Computed values

[PBE] yttrium tantalate (YTaO4) in Cmmm, No. 65: hole mass (harmonic mean over directions) = 2.353 m_e
[LAK] ordered Si0.5Ge2.5N4 in I-4, No. 82, +0.75% (001) biaxial strain (remark: doubtful): hole mass (harmonic mean over directions) = 1.528 m_e
[LDA] CaZnO2 in R-3m, No. 166 (remark: doubtful): hole mass (harmonic mean over directions) = 0.902 m_e
[r²SCAN] HfSnS4 in P-3m1: hole mass (harmonic mean over directions) = 0.912 m_e
[GLLB-SC] SnSi5Ge6 in Pm, +1.6% uniaxial strain along [100], other dimensions held: hole mass (harmonic mean over directions) = 0.135 m_e
[PBEsol] monoclinic HfO2 in P21/c, -2.4% biaxial strain in the (001) plane (remark: doubtful): hole mass (harmonic mean over directions) = 3.485 m_e, energy relative to the unstrained cell = 18.79 meV/atom
[rev-vdW-DF2] WSeTe in P-6m2, No. 187, +1.5% (0001) biaxial strain: hole mass (harmonic mean over directions) = 0.612 m_e, energy relative to the unstrained cell = 5.947 meV/atom, mean in-plane stress, positive in tension = 2.641 GPa
[PBE+D3(BJ)] chromium(II) iodide (CrI2) in P2_1, No. 4, -1% axial strain in the [100] direction (remark: doubtful: the gap is so narrow that the bands may be inverted): hole mass (harmonic mean over directions) = 1.962 m_e